Task: estimate the HSE06+D3(BJ) result for an O vacancy with 2 N in place of 2 O beside it near the interface of amorphous HfO2 on monolayer WS2 (1.1 Å into the amorphous HfO2 from interface 1) (remark: one site in one model; involves a charge at which two N have bonded as N2 or its anion; this method missed its lab check).
Answer: isotropic 14N hyperfine parameter at the most spin-polarized atom in charge state +3 23.5 MHz

Task: estimate the HSE06 result for an N dangling bond (backed by two Si and one Al) with Se in place of the N near the interface of Si3N4 on the polar faces of Al0.25Ga0.75N (1.1 Å into the amorphous Si3N4 from interface 1, the metal face, (0001), of Al0.25Ga0.75N against Si3N4) (remark: one site in one model; this method missed its lab check).
Answer: isotropic 14N hyperfine parameter at the most spin-polarized atom in charge state +1 17.5 MHz

Q: What does HSE06 give for aluminum vacancy (V_Al) in the vicinity of the Al₂O₃/Al₀.₂₅Ga₀.₇₅N(0001) interface (3.4 Å into the Al0.25Ga0.75N from interface 1, the Ga face, (0001), of Al0.25Ga0.75N against Al2O3, at a site bonded to 4 N) (remark: one site in one model; this method missed its lab check)?
A: The isotropic 14N hyperfine parameter at the most spin-polarized atom in charge state -1 is 18.7 MHz.

Q: What does HSE06 give for an S-substituted N dangling bond with two Si back-bonds near the Si₃N₄/polar GaN interfaces (2.7 Å into the amorphous Si3N4 from interface 1, the Ga face, (0001), of GaN against Si3N4) (remark: one site in one model; this method missed its lab check)?
A: The isotropic 14N hyperfine parameter at the most spin-polarized atom in charge state +1 is 72.2 MHz.

Task: estimate the HSE06 result for an O vacancy with 2 N in place of 2 O beside it near the interface of amorphous Al2O3 on amorphous SiO2 (0.6 Å into the amorphous Al2O3 from interface 1) (remark: one site in one model; involves a charge at which two N have bonded as N2 or its anion; the defect moves or rebonds away from this site; this method missed its lab check).
Answer: isotropic 14N hyperfine parameter at the most spin-polarized atom in charge state +3 44.6 MHz

Task: estimate the HSE06 result for an O vacancy complexed with NH near the o-Hf₀.₅Zr₀.₅O₂(100)/a-SiO₂ heterointerface (0.3 Å into the orthorhombic Hf0.5Zr0.5O2 from interface 1) (remark: one site in one model; the passivant doesn't stay bonded at the defect; the defect moves or rebonds away from this site; its depth differs with its charge; this method missed its lab check).
Answer: isotropic 14N hyperfine parameter at the most spin-polarized atom in charge state +4 27.8 MHz

Task: estimate the HSE06 result for O vacancy with added N near the amorphous Al₂O₃/amorphous InGa₃Zn₂O₈ interface (5.2 Å into the amorphous Al2O3 from interface 1) (remark: one site in one model; this method missed its lab check).
Answer: isotropic 14N hyperfine parameter at the most spin-polarized atom in charge state +3 18.8 MHz

Q: What does HSE06 give for V_Ga near the interface of SiO₂ on the polar faces of GaN (1.2 Å into the GaN from interface 2, the N face, (000-1), of GaN against SiO2, at a site bonded to 4 N) (remark: one site in one model; the defect moves or rebonds away from this site; this method missed its lab check)?
A: The isotropic 14N hyperfine parameter at the most spin-polarized atom in charge state -1 is 16.6 MHz.

Task: estimate the HSE06 result for N replacing O, plus added H, near the interface of an amorphous Al₂O₃ layer on amorphous InGaZnO₄ (6.6 Å into the amorphous InGaZnO4 from interface 2) (remark: one site in one model; the passivant doesn't stay bonded at the defect; this method missed its lab check).
Answer: isotropic 14N hyperfine parameter at the most spin-polarized atom in charge state +5 15.8 MHz

Q: What does HSE06 give for O vacancy with added N near the amorphous HfO₂/amorphous SiO₂ interface (0.3 Å into the amorphous HfO2 from interface 1) (remark: one site in one model; this method missed its lab check)?
A: The isotropic 14N hyperfine parameter at the most spin-polarized atom in charge state +2 is 37.1 MHz.

Task: estimate the HSE06 result for O vacancy with added N near the amorphous HfO₂/amorphous InGa₃Zn₂O₈ interface (1.4 Å into the amorphous InGa3Zn2O8 from interface 1) (remark: one site in one model; the defect moves or rebonds away from this site; this method missed its lab check).
Answer: isotropic 14N hyperfine parameter at the most spin-polarized atom in charge state +3 14.6 MHz